First-principles data

the learned potential PET-MAD (on structures that it relaxed and DFT didn't) run on hexagonal CdNa6S4 (P6_3mc, #186), ion: Na, by: vacancy finished: Na vacancy migration barrier from a machine-learned potential = 0.27 eV, Em(V_Na) for 3D percolation (MLIP) = 0.28 eV
r²SCAN run on tetragonal AuN2Th2 (I4/mmm, #139), (001) facet finished: E_surf = 0.87 J m⁻²
GGA-PBE run on hexagonal close-packed Rh finished: magnetic moment = 0.00 μB/atom
r²SCAN run on antifluorite Mg2Sn finished: magnetic moment = 0.00 μB/atom
r2SCAN+rVV10 run on orthorhombic BeF5In (Pnma, #62), (011) facet, against: InP finished: semilocal ionisation potential IP = E_vac − EV = 9.60 eV, electron affinity (semilocal DFT) = 3.47 eV
GGA-PBE run on cubic Cu7Pd (Fm-3m, #225) finished: calculated band gap = 0.00 eV
r2SCAN+rVV10 run on cubic C3CsFeN3 (Fm-3m, #225) finished: magnetic moment = 0.00 μB/atom
r2SCAN+rVV10 run on Pb2SnO6 (P-31m) finished: volume per atom = 14.0 A^3/atom